ZrNi₄As₂ (space group P4₂/mnm, #136), (201) slab by r²SCAN+rVV10 => workfunction 4.52 eV
LaTa₂O₆ (space group C2/m, #12), (10-1) slab by r²SCAN => workfunction 2.07 eV
ZrRh₃B (space group Pm-3m, #221), (111) slab by r²SCAN+rVV10 => workfunction 5.04 eV
ZrIr (space group Cmcm), (111) surface by r²SCAN => workfunction 3.86 eV
LaSnO (space group P4/nmm), (100) surface by PBEsol => workfunction 2.72 eV
CrNi₁₂Zn₃ (space group P4/mmm, #123), (114) slab by r²SCAN => workfunction 4.85 eV
Fe₃GaN (space group R-3m, #166), (02-21) slab by r²SCAN => workfunction 4.97 eV
Y₄HfN₅ (space group I4/m, #87), (130) slab by r²SCAN => workfunction 1.75 eV
Gd2Ni2Zn (space group Immm), (112) surface by r²SCAN => workfunction 3.29 eV
Hf₂GaSb₃ (space group P-4m2, #115), (001) slab by r²SCAN => workfunction 4.80 eV
Zr₂Se₂S (space group P2₁/m, #11), (10-1) slab by r²SCAN+D4 => workfunction 4.08 eV
cattierite (CoS₂), (110) slab by r²SCAN => workfunction 5.44 eV
Y₈WNi₈Bi₇ (space group F-43m, #216), (112) slab by r²SCAN => workfunction 3.44 eV
Nd₄SmN₄ (space group C2/m, #12), (201) slab by r²SCAN => workfunction 2.51 eV
CoIr (space group I4₁/amd, #141), (213) slab by r²SCAN => workfunction 4.88 eV
Zr₃NiAs₂ (space group Pnma, #62), (101) slab, spin polarization neglected by r²SCAN => workfunction 3.31 eV
Pr₃CoC₄ (space group C2/m, #12), (310) slab, spin polarization neglected by r²SCAN => workfunction 2.63 eV
Ca2AuZn5 (space group Cmcm), (010) surface by r²SCAN => workfunction 3.25 eV
HfPd₃ (space group Pm-3m, #221), (111) slab by r²SCAN => workfunction 4.82 eV
Hf3N2 (space group Immm), (130) surface by r²SCAN => workfunction 3.07 eV
Rh₂Ga₅ (space group C2/c, #15), (10-1) slab by r²SCAN => workfunction 4.37 eV
Y₂Co₃Si (space group R-3m, #166), (11-26) slab, spin polarization neglected by PBEsol => workfunction 3.43 eV
Ti₂HgN (space group P6₃/mmc, #194), (0001) slab by PBEsol => workfunction 4.05 eV
UReB₄ (space group Pbam, #55), (081) slab by r²SCAN+rVV10 => workfunction 3.93 eV